Computed values

With PBEsol on r2SCAN+rVV10 geometries, we obtain for a shorted capacitor of polar (Pca21) HfO2 (001) between Ti-ended TiN(111) electrodes (8 cation planes thick, rock-salt TiN strained to fit the film, abrupt single-domain model, polarization counted from cubic fluorite, with 1 O added for each outermost cation at its top interface, polarized away from the top interface) (remark: not checked against measurements; includes any change in the interface's reconstruction) an uncorrected reaction energy for adding oxygen to the stoichiometric interface from O2 at 0 K of -4.81 eV per O added.